Ge₂N₂O (space group Imm2, #44), (110) face, 8.8 Å thick layer / PBE / surface energy 1.50 J/m²
alpha-quartz GeO2 (space group P3221), (0001) surface, 9.5 Å film / rigid-ion Morse (force field) / surface energy 1.22 J/m²
rock-salt LuS (space group Fm-3m), (110) surface, 7.5 Å film / PBE+D3(BJ) / surface energy 1.43 J/m²
cubic Li₂S, (111) face, 9.9 Å thick layer / PBEsol (remark: doubtful: it includes the strain energy of another functional's geometry) / surface energy 0.39 J/m²
CoNiAl2 (space group P21), (001) surface, 18.3 Å film / r²SCAN / surface energy 2.70 J/m²
ZrMoN₂ (space group P6̄m2, #187), (112̄0) face, 5.9 Å thick layer / PBEsol / surface energy 2.38 J/m²
MoSi2-type Hf₂Cu, (001) face, 5.5 Å thick layer / PET-OMAD-S (machine-learned potential) / surface energy 2.36 J/m²
ordered MgSe₀.₂₅Te₀.₇₅ (space group Cm, #8), (010) face, 9.0 Å thick layer / PET-OMat-S (machine-learned potential) / surface energy 0.28 J/m²